First-principles data

| Formula | Symmetry | Case | Functional | Remark | Result |
|---|---|---|---|---|---|
| α-Al<sub>2</sub>O<sub>3</sub> | R-3c | N-on-O substitution next to a Mg-on-Al substitution, charge -1, spin 1/2, about C1 symmetry, nucleus: O with 3 Al at 1.82 to 1.92 Å and 1 Mg at 1.97 Å, 2.88 Å from the atom with the most spin | r2SCAN on HSE06 geometries | in a test radical the isotropic part was over 25% off the all-electron value | Fermi contact hyperfine coupling a<sub>iso</sub> of ¹⁷O -9.90 MHz; anisotropic part b of the ¹⁷O hyperfine interaction (A∥ = a<sub>iso</sub> + 2b) -3.97 MHz |
| rutile (TiO<sub>2</sub>) | - | Rh-on-Ti substitution, charge 0, spin 1/2, about C2h symmetry, nucleus: O with 3 Ti at 1.94 to 1.98 Å, 4.08 Å from the atom with the most spin, mean of 4 alike, the lower in isotropic coupling's size of 2 such | HSE06 | - | Fermi contact hyperfine coupling a<sub>iso</sub> of ¹⁷O -0.50 MHz; anisotropic part b of the ¹⁷O hyperfine interaction (A∥ = a<sub>iso</sub> + 2b) -0.61 MHz; e²qQ/h for ¹⁷O 1.71 MHz; quadrupolar asymmetry parameter η<sub>Q</sub> 0.86; N↑ − N↓ in the atom's Voronoi cell 0.003 electrons; atomic p spin population ρ<sub>p</sub> (PAW sphere) 0.002 electrons |